DFT results

crystal, symmetry, system, theory, remark, result
otherwise saturated Cl/Si(001)-(2×1) surface, -, "reaction P(SiH3)3(g) → P(SiH3)2* + SiH3* (dissociative adsorption) at the two atoms of one dimer (bare Si and bare Si), A_cell = 2.36 nm²", rev-vdW-DF2//r2SCAN+rVV10, r2SCAN+rVV10 missed its lab check on barriers, "Ea (from the adsorbed state) 0.30 eV; transition-state energy relative to the separated reactants -1.06 eV; reverse activation barrier Ea,r 1.05 eV; overall Ea (max. rise from any state to a later state) 0.30 eV"
vacuum-separated HfO2 (-111) slab containing 6 cation layers and constructed from the monoclinic structure (space group P21/c), -, "2 H2O per face per 44 Å² cell, with 2 La substituting Hf and 1 O vacancy in the same cell, dopants in the first cation layer", LDA on r2SCAN+rVV10 geometries, not checked against measurements; includes a lasting rearrangement of the host, La dopant formation energy with hexagonal La2O3 as source and monoclinic HfO2 as sink -0.233 eV per La
hydrogen interstitial near the interface between orthorhombic Hf0.5Zr0.5O2(100) and amorphous SiO2, -, "distance to interface 1 = 6.4 Å, in a-SiO2, CN(O) = 1 at q = +1, CN(Si) = 1 at q = -1", DFT-HSE06, "one site in one model; a metastable level; the H stays a proton, with its electrons on the stack's own atoms; this method missed its lab check", "(+1/0) charge transition level above the VBM of orthorhombic Hf0.5Zr0.5O2 4.76 eV; (+1/0) thermodynamic charge transition level referenced to the conduction-band minimum of orthorhombic Hf0.5Zr0.5O2, positive downward 0.81 eV; (+1/0) charge transition level above the VBM of amorphous SiO2 5.18 eV; E_CBM(a-SiO2) − ε(+1/0) 2.29 eV"
baddeleyite (zirconium(IV) oxide), -, "substitutional vanadium impurity at the zirconium site, charge -2, spin 3/2, about C1 symmetry, nucleus: O with 2 Zr at 1.99 to 2.08 Å and 1 V at 2.17 Å, 2.17 Å from the atom with the most spin", PBEsol on HSE06 geometries, -, a_iso(¹⁷O) 3.12 MHz; anisotropic ¹⁷O hyperfine coupling constant b (A∥ = a + 2b) -0.28 MHz; ¹⁷O quadrupole coupling constant -1.21 MHz; atomic spin population (Voronoi partitioning) 0.030 electrons
an extra Zn atom in amorphous Cu50Zr50, -, "relaxed from the largest voids, mean over sites", PBEsol on r2SCAN geometries, not checked against measurements; a learned potential made the glass, solution energy with bulk zinc as the reference state 0.01 eV
platinum dialuminide (PtAl2), Fm-3m, "bound S–vacancy pair, with the vacancy on the Al site,, S with 4 Pt and 6 Al neighbors, including Al vacancy formation, chemical potentials from gaseous S2 for S and the pure element for Al", DFT-r2SCAN, not checked against measurements, E_sol (no ZPE) 0.94 eV; ZPE-corrected solution energy 0.95 eV
palladium (Pd), Fm-3m, "iodine hopping between interstitial positions, at the energy maximum along the 3D migration pathway, I 8-fold coordinated by Pd, host Pd pushed off regular sites", DFT-r2SCAN, "run without spin, though r2SCAN would give the crystal moments", "lowest of the three local vibrational mode energies of I (host atoms fixed) 13 meV; I LVM energy (middle of 3 modes, fixed host) 19 meV; highest of the three localised-mode energies of iodine (frozen host) 33 meV"
MoC, P-6m2, "Y migration by the vacancy mechanism, on Mo's site, paired with a vacancy of Mo", RPBE on r2SCAN geometries, not checked against measurements, solute–vacancy binding energy (positive = attractive) 1.27 eV